Simulation summary

titanium tin selenide (TiSn2Se6), sheet, uniaxial Δa/a0 = +3%, with a the shortest lattice vector / LAK / electron affinity χ 5.57 eV
h-BN (P63/mmc, no. 194), under biaxial strain of +1% in the (0001) plane / non-SCC DFTB+LJ (tight binding) / calculated bandgap 3.38 eV [observed: unstrained BN (hexagonal, P63/mmc): band gap 5.96 eV (indirect)]
tin cadmium telluride (Sn2CdTe3) (P-3m1, no. 164), keeping the Sn2GeTe3 lattice / PBE / average nearest-neighbor distance 3.111 Å / ⟨d⟩ from the Cd site to its 6 NNs 3.061 Å
Ga8N5P3 (P3m1, no. 156) / r²SCAN+D3(BJ) / volume 16.6 A^3/atom
Ca2CdGeO5 (Pmm2, no. 25), shear strain of +3% between the [100] and [001] directions / LDA / E(ε) − E(0) 0.317 meV atom⁻¹ / shear stress 0.185 GPa
lanthanum telluride (LaTe3) (Cmcm, no. 63), under uniaxial strain of +2% in the [010] direction / PBE+D3(BJ) / density of states within about 0.2 eV of the Fermi energy 0.229 states/eV per atom / E(ε) − E(0) 1.925 meV atom⁻¹ / applied uniaxial stress (σ > 0 for tension) 0.996 GPa
indium vanadium oxide (InVO4) (I41/a, no. 88), +1.5% axial strain along [110] at fixed cross-section / PBEsol / calculated bandgap 1.58 eV
copper zinc lead sulfide (Cu2ZnPbS4) (Pmn21, no. 31) / PET-OMat-S (machine-learned potential) / bulk modulus 63 GPa